Simulation summary

DFT (r2SCAN) predicts that an O atom (bonded to 2 In, 1 Ga and 1 Zn; 3.92 Å from the defect) at interstitial H (charge -1; as H on metal; nearest metals Ga at 1.7 Å, Zn at 1.7 Å, Ga at 2.5 Å, Zn at 2.7 Å and Ga at 3.0 Å) in amorphous oxide with a metal composition of In:Ga:Zn = 1:2:1 (remark: not checked against measurements; a learned potential made the glass; usually not the lowest form at this charge; includes a lasting rearrangement of the glass; without the cell's charged background, about 0.2 eV higher per unit of positive charge; with the core hole its sign may differ) has an initial-state O 1s binding-energy shift (relative to its element's mean in the defect-free film) of 0.62 eV and an initial-state O 1s binding-energy shift (relative to the same atom without the defect) of 0.24 eV. LAK on r2SCAN geometries predicts that an O atom (bonded to 1 In and 3 Zn; 3.76 Å from the defect) at an O vacancy (charge 0; the missing O was bonded to 2 In and 2 Zn; nearest metals In at 1.6 Å, Zn at 1.8 Å, Zn at 2.1 Å, In at 2.3 Å and Ga at 3.7 Å) in amorphous In-Ga-Zn oxide (In:Ga:Zn = 5:1:6) (remark: such values missed their lab check; a learned potential made the glass; the sign means little, as η is near 1) has a quadrupole coupling C_Q of ¹⁷O of 1.80 MHz. ωB97X-D3(BJ) predicts that gaseous SnCl3(OSiH3)⁻ (doublet, anion of: trichloro(siloxo)tin) has a Hirshfeld charge on the Sn atom of 0.42 e, a least positive Hirshfeld charge on one Cl atom of -0.35 e, a most positive Hirshfeld charge on one Cl atom of -0.30 e, a Hirshfeld charge on the siloxo ligand of -0.43 e, a Hirshfeld spin population on the Sn atom of 0.45 and a lowest Hirshfeld spin population on one Cl atom of 0.09. PBEsol (partly with r2SCAN force constants) + T-matrix and Boltzmann transport gives selenium replacing oxygen (SeO) in MgO (magnesium monoxide) (neutral charge state, defect density 1×10²⁰ cm⁻³) (remark: the same calculation in r2SCAN missed its lab check) a mean phonon-defect scattering rate from the mass change alone (2 THz) of 0.81 ns⁻¹, a mean phonon-defect scattering rate from the mass change alone (3 THz) of 6.1 ns⁻¹, a mean phonon-defect scattering rate from the mass change alone (4 THz) of 39 ns⁻¹, a mean phonon-defect scattering rate from the mass change alone (6 THz) of 150 ns⁻¹, a mean phonon-defect scattering rate from the mass change alone (8 THz) of 25 ns⁻¹ and a mean phonon-defect scattering rate from the mass change alone (12 THz) of 20 ns⁻¹. rev-vdW-DF2 predicts that SiCl3F adsorbed on Si-terminated C54-TiSi2(111) (remark: this method missed its lab check) has an adsorption energy (negative if bound) of -0.37 eV and a formation energy (against HF(g), SiH4(g), HCl(g) and H2(g)) of -4.01 eV. r2SCAN molecular dynamics gives one impact of a neutral 15 eV Ar atom on clean Si(100)-p(2×2) with buckled dimers (impact along the surface normal, target point offset 0.1 Å from the highest Si, initial lateral distances 0.10 Å to top Si and 1.82 Å to subsurface Si (1.4 Å deep), substrate temperature 0 K, depths referenced to the highest host atom, positive inward) (remark: one trajectory, not a mean) a kinetic energy of the projectile (at 1.3 fs) of 14.99 eV, a kinetic energy of the projectile (at 8.9 fs) of 14.83 eV, a kinetic energy of the projectile (at 16.7 fs) of 13.98 eV, a kinetic energy of the projectile (at 24.9 fs) of 11.49 eV, a kinetic energy of the projectile (at 32.5 fs) of 5.50 eV and a kinetic energy of the projectile (at 36.9 fs) of 2.50 eV. LDA + Kubo-Greenwood on PBEsol geometries gives randomly distributed Si vacancies in Zr₂Si (dizirconium silicide) in I4/mcm, #140 (6.2 defects per 100 lattice sites, i.e. 19% of the Si sublattice, static lattice, directionally averaged) (remark: not checked against measurements) a residual resistivity of 95.1 μΩ cm and a residual resistivity per defect concentration of 15 μΩ cm per % of sites. PBE0-D3(BJ)/SMD//B3LYP-D4 predicts that the solution-phase reaction H₂O + Y(OH)₂(OHf(OH)₃)(H₂O) → Hf(OH)₄ + Y(OH)₃(H₂O) (H2O solvent) (1 M undissociated species in pure water, implicit solvent only) (remark: checked against only a few measurements) has a Gibbs energy of reaction at 25 °C of 15.0 kJ/mol. PBEsol + transition-state theory with r2SCAN vibrations predicts that an adsorbed Cu atom on the Al termination of C2/m CuAl(111̄) (most favorable surface distortion found within the unreconstructed surface's cell, bulk β = 125°) (remark: the same calculation in r2SCAN missed its lab check on pure metals' adatoms; its lowest form is Cu on Al's site plus Al adatom; a lower form of the defect may exist; this form of the face wouldn't be stable in equilibrium; the path runs obliquely to this direction) has a log10 of the defect's own diffusion coefficient in cm²/s at 300 °C (across [1-10]) of -6.9, a log10 of the surface mass-transport diffusivity δD in cm³/s at 100 °C (across [1-10], stoichiometric crystal) of -24.9, a log10 of the surface mass-transport diffusivity δD in cm³/s at 300 °C (across [1-10], stoichiometric crystal) of -19.5 and a log10 of the surface mass-transport diffusivity δD in cm³/s at 400 °C (across [1-10], stoichiometric crystal) of -18.0. r2SCAN+rVV10 gives a full inhibitor layer of phenol (bound by phenol → C6H5O* + ½ H2) on pristine Cu(111) (1.48 nm² supercell, coverage of 4.7 molecules/nm²) (remark: the full layer is bonded otherwise than a lone molecule) a mean length of the O-Cu bonds to the surface of 2.04 Å, a mean Bader charge of a molecule's largest adsorbed fragment of -0.63 e and a change in the cell's dipole moment from the uninhibited surface (positive if its positive end points outward) of 0.75 e Å. DFT (r2SCAN) gives an In atom (bonded to 6 O; 2.74 Å from the defect) at interstitial H (charge +1; as a hydroxyl; nearest metals Zn at 2.5 Å, In at 2.5 Å, Ga at 2.5 Å, Zn at 2.6 Å and In at 2.7 Å) in amorphous oxide with a metal composition of In:Ga:Zn = 1:3:2 (remark: not checked against measurements; a learned potential made the glass; without the cell's charged background, about 0.2 eV higher per unit of positive charge; with the core hole its sign may differ) an initial-state In 1s binding-energy shift (relative to its element's mean in the defect-free film) of 0.41 eV and an initial-state In 1s binding-energy shift (relative to the same atom without the defect) of 0.12 eV. harmonic transition-state theory on rev-vdW-DF2 gives BBB* → B2* + B* on Mo(321) (remark: this method missed its lab check on barriers) a log10 of the forward rate constant in s⁻¹ (200 °C) of 0.7, a log10 of the forward rate constant in s⁻¹ (300 °C) of 2.9, a log10 of the forward rate constant in s⁻¹ (400 °C) of 4.5 and a log10 of the backward rate constant in s⁻¹ (300 °C, per site at unit coverages) of 7.4. r2SCAN+rVV10//rev-vdW-DF2 gives the surface reaction MoOI₃(a) → MoI₃(a) + O(a) on the Si termination of hexagonal MoSi₂(101̄1) (remark: this method puts whole depositions too far uphill; the surface itself rearranges) a reaction energy (each species adsorbed separately) of -0.37 eV. ωB97M-V//r2SCAN+rVV10 predicts that the etch step *NH2 + *NH → *N + NH3(g) (NH3 forming from NH2 and a neighbouring NH; once the site has reacted with 3 HF) on bare β-Si3N4(0001) (1.50 nm² cell) (remark: not checked against measurements; the initial surface may have a lower form; the surface is metastable, as it has a lower form) has a reaction energy (to the separated products) of 2.28 eV and a reaction energy (to the adsorbed products, before desorption) of -0.21 eV. DFT (r2SCAN) predicts that an O atom (bonded to 2 In, 1 Ga and 1 Zn at 1.93 to 2.39 Å) in low-density amorphous InGaZnO₄ (5.24 g/cm³) (defect-free, melt-quenched sample 1) (remark: such values missed their lab check; a learned potential made the glass) has a quadrupole coupling C_Q of ¹⁷O of 2.63 MHz and a field-gradient asymmetry η of 0.61. PW6B95-D3(BJ)//ωB97X-D3(BJ) gives an intermediate in the gas-phase ligand-exchange reaction ZrF₄ + Al(CH₃)₂Cl → ZrClF₃ + Al(CH₃)₂F (in the singlet state, with the new bonds and those yet to be cleaved) (remark: not checked against measurements) an enthalpy at 298 K relative to the separated reactants of -123.2 kJ/mol. HSE06 on r2SCAN+rVV10 geometries gives Ca-doped antipolar orthorhombic Pbca ZrO₂ with 3.12% Ca on the cation sites and 1.56% charge-compensating O vacancies on the O sites (in-plane cell vectors of the polar phase's (001) plane scaled by -2% biaxial strain, own orientation of lowest energy, one special quasi-random Zr₃₁CaO₆₃ cell) (remark: not checked against measurements) an energy relative to the polar Pca21 film of -33.7 meV per formula unit. ωB97M-V//ωB97X-D3(BJ) predicts that Cl⁻ formation from gas-phase SnH₂Cl⁻ by neutral loss of SnH₂ (remark: not checked against measurements) has a dissociation energy at 0 K of 1.81 eV. r2SCAN-D4//ωB97X-D3(BJ) predicts that the gas-phase dissociative ionization e⁻ + Al(NH3) → Al + NH3⁺ + 2 e⁻ (remark: not checked against measurements; a structure keeps a stray imaginary mode) has a thermochemical threshold energy at 0 K of 10.49 eV. r2SCAN+rVV10 gives a single Cu adatom on Ru(0001) with W in a quarter of its top layer (remark: not checked against measurements; the added element's arrangement is assumed) a hopping diffusion barrier in the easiest direction of 0.159 eV. DFT (r2SCAN) gives palladium replacing aluminum (PdAl) in α-aluminum(III) oxide in R3̄c, #167 (spin-polarized, total moment 1 μB at charge state 0 and 2 μB at charge state -1) (remark: such values missed their lab check) an emission width at 0 K (electron capture at charge 0) of 0.76 eV. r2SCAN+rVV10 predicts that polar orthorhombic ZrO₂ (space group 29) with cation-site Sc at 6.25% and compensating O vacancies on 1.56% of the O sublattice (in-plane cell vectors of the polar phase's (111) plane scaled by +3% biaxial strain, own orientation of lowest energy, one special quasi-random Zr₃₀Sc₂O₆₃ cell) (remark: the best-oriented polar phase is strongly distorted) has a volume per cation site of 34.95 Å³ and a mean in-plane stress (positive if tensile) of 7.2 GPa. r2SCAN+rVV10 gives the reaction Si-CH3 + HCl → Si-Cl + CH4 of one molecule with one Si-CH3 bond in Si₂₇C₁₈O₄₅H₅₄ model of porous organosilicate glass (SiCOH) with two methyls for every three silicon atoms (one bond chosen as representative, 1.84 Å long, coordination 3 O + 1 C at the attacked Si and 3 H + 1 Si at the leaving C, angles to the bond at that C 111°, 111°, 112°) (remark: this method missed its lab check on reaction energies; the glass is a bond-switching model) a free energy of reaction (each gas at 1 bar, with the by-product removed to the gas, 25 °C) of -1.01 eV, a free energy of reaction (each gas at 1 bar, with the by-product removed to the gas, 400 °C) of -0.97 eV and a free energy of reaction (each gas at 1 bar, with the by-product removed to the gas, 900 °C) of -0.87 eV. ωB97M-V/SMD//B3LYP-D4 with 12 explicit outer waters and a learned potential's vibrations predicts that the aqueous conversion of [Y(OH)3(H2O)4] (capped octahedral, singlet) to [Y(OH)3(H2O)5] (square antiprismatic, singlet) (water in the balanced reaction taken as liquid) (remark: not checked against measurements; unsure by about 10 kJ/mol) has a standard Gibbs energy change at 25 °C of 22.0 kJ/mol.